DFT (r2SCAN) run on alpha-quartz SiO2, Te_O, M_tot = 2 μ_B at q = +2, M_tot = 1 μ_B at q = +1, metastable state at q = +2 (remark: such energies were too low in their lab check) finished: Eem for electron capture at q = +2 (vertical, if radiative) = 4.01 eV, Franck-Condon photoionization energy for hole release from charge +2 = 2.59 eV
HISS run on baddeleyite-type HfO2, Au_Hf, total magnetic moment 1 μB for q = +2 and 0 μB for q = +1 (remark: such values missed their lab check) finished: Eem for electron capture at q = +2 (vertical, if radiative) = 4.48 eV
DFT (r2SCAN) run on gallium nitride GaN, Mo_Ga, total magnetic moment 0 μB for q = +3 and 1 μB for q = +2 (remark: such energies were too low in their lab check) finished: Eem for electron capture at q = +3 (vertical, if radiative) = 1.34 eV, Franck-Condon photoionization energy for hole release from charge +3 = 1.03 eV
DD-r²SCAN run on diamond cubic Si (Fd-3m), Se on Si's site, net spin 0 μB at charge +2 and 1 μB at charge +1 (remark: such values missed their lab check) finished: Eem for electron capture at q = +2 (vertical, if radiative) = 0.66 eV, vertical photoionization energy for electron emission from charge state +1 = 0.72 eV, vertical photoluminescence energy for hole capture at charge +1 = 0.43 eV, Franck-Condon photoionization energy for hole release from charge +2 = 0.49 eV
DD-r²SCAN run on zinc-blende ZnS (F-43m), Sn_Zn, total magnetic moment 0 μB for q = +2 and 1 μB for q = +1 (remark: such values missed their lab check) finished: Eem for electron capture at q = +2 (vertical, if radiative) = 1.29 eV, vertical photoionization energy for electron emission from charge state +1 = 2.82 eV, vertical photoluminescence energy for hole capture at charge +1 = 1.12 eV, Franck-Condon photoionization energy for hole release from charge +2 = 2.65 eV
DFT (r2SCAN) run on gallium arsenide GaAs, V_As, total magnetic moment 0 μB for q = +3 and 1 μB for q = +2 (remark: one charge is never the lowest (negative U); one charge would lose its carrier to a band; such energies were too low in their lab check) finished: Eem for electron capture at q = +3 (vertical, if radiative) = 0.67 eV, Franck-Condon photoionization energy for hole release from charge +3 = 0.28 eV
DFT (r2SCAN) run on m-ZrO2, Os_Zr, M_tot = 0 μ_B at q = -2, M_tot = 1 μ_B at q = -3, metastable state at q = -2 (remark: a lower electronic state was found; one charge is never the lowest (negative U); such energies were too low in their lab check) finished: Eem for electron capture at q = -2 (vertical, if radiative) = 0.60 eV, vertical photoionization energy for electron emission from charge state -3 = 2.15 eV
hybrid DFT (HSE06) run on alpha-Al2O3, Se_O, total magnetic moment 1 μB for q = +1 and 0 μB for q = 0 (remark: one charge is never the lowest (negative U); such energies were too low in their lab check) finished: Eem for electron capture at q = +1 (vertical, if radiative) = 4.55 eV, vertical photoionization energy for electron emission from charge state 0 = 6.90 eV, vertical photoluminescence energy for hole capture at charge 0 = 1.21 eV, Franck-Condon photoionization energy for hole release from charge +1 = 3.57 eV
DFT (r2SCAN) run on 4H-SiC, W_i, total magnetic moment 1 μB for q = +1 and 0 μB for q = 0 (remark: such energies were too low in their lab check) finished: Eem for electron capture at q = +1 (vertical, if radiative) = 0.65 eV, vertical photoionization energy for electron emission from charge state 0 = 1.45 eV, vertical photoluminescence energy for hole capture at charge 0 = 1.16 eV, Franck-Condon photoionization energy for hole release from charge +1 = 1.96 eV
HISS run on β-Si3N4 (P63/m), Hg_Si, total magnetic moment 1 μB for q = -1 and 0 μB for q = -2 (remark: such values missed their lab check) finished: Eem for electron capture at q = -1 (vertical, if radiative) = 4.03 eV, vertical photoionization energy for electron emission from charge state -2 = 5.33 eV, vertical photoluminescence energy for hole capture at charge -2 = 1.29 eV, Franck-Condon photoionization energy for hole release from charge -1 = 2.60 eV
DD-r²SCAN run on indium gallium zinc oxide InGaZnO4 (P2/m), W_In, cation-ordered model, 6-fold O-coordinated In site, mean neighbour distance 2.19 Å, spin moment 0 μB at charge +3 and 1 μB at charge +2 (remark: such values missed their lab check) finished: Eem for electron capture at q = +3 (vertical, if radiative) = 0.34 eV, vertical photoionization energy for electron emission from charge state +2 = 2.77 eV, vertical photoluminescence energy for hole capture at charge +2 = 1.32 eV, Franck-Condon photoionization energy for hole release from charge +3 = 3.75 eV
HISS run on β-Ga2O3, V_Ga, Ga site surrounded by 4 O atoms averaging 1.84 Å away, m_tot(q = -1) = 2 μB, m_tot(q = -2) = 1 μB, q = -2 not in its ground-state configuration (remark: one charge is never the lowest (negative U); such values missed their lab check) finished: Eem for electron capture at q = -1 (vertical, if radiative) = 1.06 eV, vertical photoionization energy for electron emission from charge state -2 = 3.91 eV
DD-r²SCAN run on bixbyite In2O3 (Ia-3), Ni_In, In site with 6 O ligands, mean bond length 2.18 Å, net spin moment 1 μB when the charge is 0 and 2 μB when it is -1 (remark: such values missed their lab check) finished: Eem for electron capture at q = 0 (vertical, if radiative) = 0.74 eV, vertical photoionization energy for electron emission from charge state -1 = 2.80 eV